DFT results

Formula & Case & Theory & Remark & Result \\
\hline
Si(100)-(2×1), with one F on each dimer atom & etch step (*Ge)2(*GeF)SiF + F2(g) → (*Ge)(*GeF)SiF2 + *GeF (F2 breaking the Si-Ge back bond; Ge in place of three of the site's Si neighbours), 1.18 nm² cell & HSE06-D3(BJ)//r²SCAN+rVV10 & not checked against measurements & ΔE$_{rxn}$ from isolated reactants to product -6.26 eV \\
H-terminated Ge(111) (one H per surface Ge atom) & etch step (*Ge)GeF3 + HF(g) + H2O(g) → *GeH + GeF4(g) + H2O(g) (HF breaking the last Ge-Ge back bond, with H2O as the proton's relay; once the site has reacted with 2 HF), periodic slab with a lateral area of 1.25 nm² & RPBE//r²SCAN+rVV10 & not checked against measurements; may include the relief of strain in an etched pit; other bonds change too; the product probably lies well above its usual form & overall reaction energy (isolated reactants to isolated products) 0.74 eV \\
a-Ta$_2$O$_5$ & reaction Ta-O + HCl → Ta-Cl + H-O of one molecule with one Ta-O bond, mean of representative bonds, n = 3 & PBE0-D3(BJ) on r²SCAN+rVV10 geometries & the same calculation in r2SCAN+rVV10 missed its lab check on reaction energies; a learned potential made the glass; the search is unsure in glasses with a metal; many such bonds gave no path; at some sites the attacked bond doesn't fully break & net reaction energy E$_{rxn}$ (reference: molecule in vacuum and empty glass matrix, negative values favorable) 1.05 eV \\
CH* → C* + H* on Ir(100) & - & RPBE//rev-vdW-DF2 & not checked against measurements & ΔE$_{rxn}$ (species adsorbed separately) 0.14 eV \\
hydroxylated α-Al2O3(0001), with 15.3 bridging OH per nm² & reaction O-H* + O-HfCl3* → (O)2HfCl2* + HCl (later ligand exchange; following O-H* + HfCl4 → O-HfCl3* + HCl; the grafted Hf is bonded to one O and two OH of the surface), 1.37 nm² cell & ωB97M-V//r²SCAN+rVV10 & not checked against measurements & reaction energy to separated products at the most favorable site found 1.60 eV \\
hydroxylated anatase TiO$_2$(001) with 4.7 terminal OH/nm² & reaction O-H* + O-TiI3* → (O)2TiI2* + HI (later ligand exchange; following O-H* + TiI4 → O-TiI3* + HI; the grafted Ti is bonded to one O and one OH of the surface), 1.28 nm² slab cell & r²SCAN+rVV10 & not checked against measurements & ΔE$_{rxn}$ (separated products) 0.43 eV; reaction energy to the adsorbed products, before desorption 0.13 eV; product desorption energy 0.30 eV \\
adsorbate-free Mo(110) & reaction RuCp2 → Ru(C5H5)* + C5H5* (dissociative adsorption), 1.12 nm² slab cell & rev-vdW-DF2//r²SCAN+rVV10 & not checked against measurements & product energy referenced to the separated reactants, at the energetically preferred site found -4.10 eV \\
the reaction Al(CH3CH(CH2)CH3)2(dmap)* → Al(CH3CH(CH2)CH3)(dmap)* + CH3CH(CH2)CH3* on Al-terminated NiAl(100) & dmap: 1-dimethylamino-2-propoxide & r²SCAN+rVV10//rev-vdW-DF2 & this method puts whole depositions too far uphill & ΔE$_{rxn}$ (species adsorbed separately) -0.66 eV \\